Computed values

1. AlH3(N(CH3)3) adsorbed on Al/Cu-terminated θ-CuAl2(101): rev-vdW-DF2 (remark: a bond is so stretched that an adsorbate may be little more than its pieces) shortest bond from adsorbate Al to surface Cu 2.48 Å, shortest bond from adsorbate Al to surface Al 2.82 Å, shortest bond from adsorbate H to surface Al 1.76 Å, Al-N bond length within the adsorbate 2.09 Å, C-N bond length within the adsorbate 1.48 Å, longest Al-H bond length within the adsorbate 1.75 Å